compound; method; ΔE (vs. P212121 phase) [meV atom⁻¹]
rutile-type tellurium dioxide; SevenNet-0 (machine-learned potential); 206.0